Calculations on a 2D slab of BiSbTe3 in R3m (3L) with r2SCAN+D4 (remark: doubtful) yield a VBM depth below vacuum of 4.86 eV.